First-principles data

- imidazole adsorbed on hydroxylated anatase TiO2(001), with 4.7 terminal OH per nm², coverage 0.78 per nm², intact: r²SCAN+rVV10 (remark: the real surface's reconstruction is left out) shortest bond from adsorbate N to surface Ti 2.23 Å, largest change in C-N bond length on adsorption -0.018 Å
- NO/NH-terminated TiN(111), NH filling the next N layer, molecular adsorbate, areal density 1.08 nm⁻²: rev-vdW-DF2 (remark: an idealized termination; a bond of the surface opens) shortest bond from adsorbate N to surface Ti 1.93 Å